Computed values

Formula & Symmetry & System & Functional & Remark & Result \\
\hline
cubic Si & Fd$\bar{3}$m & interstitial carbon atom at the Frank partial dislocation bounding an extrinsic stacking fault, Burgers vector 1/3⟨111⟩, line along ⟨110⟩, fault plane (111), core structure: 5/7 ring, with every atom fourfold, one defect per 15.4 Å of line & HSE06 on r²SCAN geometries & the same calculation in r2SCAN missed its lab check & binding energy to the dislocation (positive = attractive) at a Fermi level 0.19 eV above the VBM 2.56 eV; binding energy to the dislocation (positive = attractive) at a Fermi level 0.8 eV above the VBM 2.70 eV \\
the gas-phase reaction Hf(MeCp)2(CH3)2 + cyclo[OSiH2OSiH2] → Hf(OSiH2OSiH2CH3)(MeCp)2(CH3) & - & second reactant: a molecular model of a siloxane ring of two Si; surface modeled: silica & ωB97X-D3(BJ) & - & Hf···C separation in the product after cleavage of this bond 4.86 Å; Mayer bond order of the broken Hf-C bond in the product 0.00; length of the newly formed Hf–O bond in the product 1.98 Å; Mayer bond order of the new Hf-O bond in the product 0.92; length of the newly formed Si–C bond in the product 1.86 Å; Mayer bond order of the new Si-C bond in the product 1.12 \\
gaseous LaO & - & name: lanthanum monoxide & ωB97X-D3(BJ) & - & Hirshfeld atomic charge of La 0.59 e; Hirshfeld atomic charge of O -0.59 e; La Hirshfeld spin population 1.00; O Hirshfeld spin population 0.00 \\
surface reaction Ti(C$_{2}$H$_{5}$)Br$_{3}$_ads + H_ads → TiBr$_{3}$_ads + C$_{2}$H$_{6}$_ads on Al-terminated Al$_{3}$Ti(110) & - & - & harmonic transition-state theory on optB88-vdW//rev-vdW-DF2 & the same calculation in rev-vdW-DF2 missed its lab check on barriers; the program warned about an electronic state & log10 of the backward rate constant in site⁻¹ s⁻¹ at 300 °C and unit coverages 1.3 \\
α-cristobalite SiO2(101) with 2.4 OSiMe3 and 2.4 OH per nm² & - & C atom (in C2H6N; bonded to 3 H and N; C-N 1.47 Å; one of 2 alike) of reacted Sn(NMe2)4 (split into C4H12N2Sn (with no bond to the surface), C2H6N (on Si) and C3H9N (with CH3 from the slab, with no bond to the surface)), coverage 0.61 per nm² & r²SCAN ΔSCF on r²SCAN+rVV10 geometries & its lab check passed, but had no case like this; one of several forms of this termination; other products may be lower & C 1s XPS binding energy referred to the vacuum level of the surface before adsorption and calibrated to a single measured peak 289.64 eV \\
substitutional fluorine impurity (F_O) in amorphous InGaZnO$_{4}$ prepared by melt quenching at 3 K/ps & - & fourfold-coordinated O site, originally 1.85 Å from Ga, 1.97 and 2.14 Å from two Zn, 2.21 Å from In & HSE06 (relaxed in HSE06) & a learned potential made the glass; not checked against measurements; one site in one model; includes a lasting rearrangement of the glass & transition level (+/-) below E$_{c}$ -0.80 eV \\
gaseous PtOBr2⁻ & - & doublet, anion of: dibromooxoplatinum & ωB97M-V//ωB97X-D3(BJ) & - & E$_{el}$(quartet) − E$_{el}$(doublet) 0.17 eV \\
2H-MoTe$_{2}$ & P6$_{3}$/mmc & Ge-for-Te substitution & r²SCAN+rVV10 with HSE06 band edges & a lower state may be missing & acceptor ionization energy (0/-) 0.88 eV; acceptor level (0/-) below E$_{c}$ 0.31 eV \\
Ag at the (10-12)[1-210] symmetric tilt grain boundary in hcp Ru & - & substituting for Ru 2.9 Å from the boundary plane, one solute atom per 0.69 nm² & r2SCAN meta-GGA & this method missed its lab check & E$_{seg}$ relative to a substitutional site in bulk Ru (negative if bound) -0.16 eV \\
Mg and Zr co-doped wurtzite AlN (16.7% and 16.7% of cation sites, respectively) & - & fully relaxed, single Al$_{32}$Mg$_{8}$Zr$_{8}$N$_{48}$ SQS & HSE06 hybrid DFT & this method missed its lab check & calculated band gap (counting any defect levels) 3.23 eV \\
SiH$_{2}$ adsorption complex on clean Rh(111) & - & coverage 1.01 per nm², reacted: split into SiH (on Rh) and H (on Rh), 1 Si-H bond opened & vdW-DF2 & the same calculation in r2SCAN+rVV10 missed its lab check; other products may be lower & reaction energy for chemisorption from the gas, with reaction at the surface (negative = exothermic) -3.73 eV \\
gas-phase reaction PhEt → cyclo[C(CHCH3)CHCHCHCHCH] + H & - & PhEt: ethylbenzene & a collision-limit estimate on ωB97M(2)//PBE0-D3(BJ) with Lindemann falloff & not checked against measurements & lg(k$_{upper}$ / s⁻¹) at 300 °C, 100 Pa of N$_{2}$ -16.7 \\
EI fragmentation of gaseous Ga(SH) to Ga⁺ (Ga(SH) + e⁻ → Ga⁺ + SH + 2e⁻) & - & - & ωB97M-V//ωB97X-D3(BJ) & not checked against measurements & thermochemical reaction threshold ΔE(0 K) 9.45 eV \\
amorphous mixed oxide of indium, gallium and zinc in the atomic proportions 1:1:2 & - & Ga atom (bonded to 4 O; 3.14 Å from the defect) at an O vacancy (charge +2; the missing O was bonded to 1 Ga and 2 Zn; nearest metals Zn at 1.9 Å, Zn at 2.1 Å, Ga at 2.6 Å, Ga at 3.1 Å and Zn at 3.2 Å) & r2SCAN meta-GGA & not checked against measurements; a learned potential made the glass; without the cell's charged background, about 0.2 eV higher per unit of positive charge; with the core hole its sign may differ & Ga 1s BE shift (initial state only) vs. mean Ga BE of the defect-free film 0.14 eV; Ga 1s binding energy shift in the initial-state approximation, relative to the same atom without the defect 0.22 eV \\
diamond-cubic Ge & Fd-3m & Ir on Ge's site & HSE06 hybrid DFT & an unsure finite-size correction; unreliable, as a larger cell changes the relaxation energy greatly; this method missed its lab check on levels & average phonon energy ⟨ħω⟩ for hole trapping at a defect of charge -1 19 meV \\
orthorhombic PtSiY & Pnma & r2SCAN-relaxed structure, b < a < c & DFT (PBEsol) & - & ballistic conductance per unit area across the (111) plane 0.519 ×10¹⁵ S/m² \\
pristine Pt(111) & - & one impact of a neutral 6.8 eV Xe atom, 45° off normal, 0 K slab, initial line of flight 0.88 and 1.29 Å from two Pt atoms of the top layer, depth z positive into the slab from the outermost host atom & r²SCAN molecular dynamics & one trajectory, not a mean & shortest projectile–atom distance in the 1.3 fs snapshot 4.43 Å; shortest projectile–atom distance in the 24 fs snapshot 3.86 Å; shortest projectile–atom distance in the 44.4 fs snapshot 3.40 Å; shortest projectile–atom distance in the 64.8 fs snapshot 3.01 Å; shortest projectile–atom distance in the 85.8 fs snapshot 2.73 Å; shortest projectile–atom distance in the 108.5 fs snapshot 2.24 Å \\
[RuF2(OH)3(H2O)]− in water & - & octahedral, triplet & ωB97M-V/SMD//B3LYP-D4 with 12 explicit outer waters & - & combined IAO charge of all outer-sphere H2O molecules -0.26 e \\
alpha-Al$_{2}$O$_{3}$ & R$\bar{3}$c & defect pair of an Al vacancy defect and a C-for-Al substitution, charge +2, spin 2, about C1 symmetry, nucleus: O with 3 Al at 1.87 to 1.94 Å, 5.07 Å from the atom with the most spin, mean of 2 alike & HSE06 hybrid DFT & the ground state is unsure & atomic p spin population ρ$_{p}$ (PAW sphere) 0.636 electrons \\
gas-phase dissociation MeNH2 → CH3 + NH2 & - & parent molecule: methylamine & PBE0-D3(BJ)//ωB97X-D3(BJ) & not checked against measurements & bond cleavage energy at 0 K 3.50 eV \\
gaseous BH2I & - & p = 10 Pa, p(N$_{2}$) = 100 Pa & unimolecular rate theory on CCSD(T)//PBE0-D3(BJ) & the same calculation in ωB97M-V missed its lab check on main-group rates & log10 of the upper limit to the total single-step unimolecular decomposition rate in s⁻¹ at 100 °C -38.0; log10 of the upper limit to the total single-step unimolecular decomposition rate in s⁻¹ at 200 °C -27.5; log10 of the upper limit to the total single-step unimolecular decomposition rate in s⁻¹ at 300 °C -20.7; log10 of the upper limit to the total single-step unimolecular decomposition rate in s⁻¹ at 400 °C -16.0 \\
the gas-phase ion-pair formation e⁻ + LaOBr → LaO⁺ + Br⁻ + e⁻ & - & - & r²SCAN-D4//ωB97X-D3(BJ) & not checked against measurements & thermochemical reaction threshold ΔE(0 K) 6.30 eV \\
gas-phase dissociation RuCp → Ru + Cp & - & - & ωB97M-V//ωB97X-D3(BJ) & not checked against measurements; an atom's spin-orbit lowering may be too small & bond cleavage energy at 0 K 3.33 eV \\
pristine W(110) & - & reaction Hf(NMe2)4 → Hf(NMe2)3* + NMe2* (Hf(NMe2)4 = tetrakis(dimethylamido)hafnium) at a full inhibitor layer of ethanethiol (bound by EtSH → C2H5S* + ½ H2; 6.1 per nm²), 1.48 nm² of surface per supercell & optB88-vdW//r²SCAN+rVV10 & not checked against measurements; from a constrained structure, not a true saddle; the inhibitors move aside, over an unknown barrier & E$_{TS}$ relative to the separated reactants 3.37 eV; activation barrier from the adsorbed state 4.07 eV; TS energy on the inhibited surface relative to that on the uninhibited surface, each at its best site 6.33 eV \\